Calculations on tetragonal Zr2MoIn (space group P4/mmm) with r2SCAN+rVV10 yield a r2SCAN+rVV10 work of adhesion to GaN(10−10) of 2.40 J m-2 and a ratio of work of adhesion to work of cohesion for the interface with GaN(10−10) (DFT, r2SCAN+rVV10) of 0.71.